First-principles data

## amorphous SiO2 with 4.1 F per nm², ligand transfer F* + SiCl3(CH3) → Cl* + SiFCl2(CH3), which hands Cl to a top Si atom (originally bonded to 3 O and 1 F), 1.45 nm² cell
ωB97M-V//r2SCAN+rVV10 results
remark: not checked against measurements; one patch of a glass that a learned potential made; the surface is metastable, as it has a lower form
E<sub>ads</sub> of the reactant prior to reaction (more negative = stronger binding): -0.53 eV
reaction energy at infinite separation of both reactants and products: 0.04 eV
energy of the adsorbed product state with respect to the separated reactants: -0.29 eV
product desorption energy: 0.34 eV